compound	case	theory	remark	bond distance R(Ag–H) [Å]	smallest bonded Ag–Ag distance [Å]	longest Ag-Ag bond distance [Å]
bare Ag(111)	surface Ag atom (bonded to 2 H and 9 Ag; 0.1 Å above the adsorbate-free surface's top heavy atom) beside the adsorbed product of the step H2 → H* + H* (H2 dissociates at a bond to H), coverage 0.87 per nm²	r²SCAN+rVV10	the product may have lower forms	1.91	2.89	2.99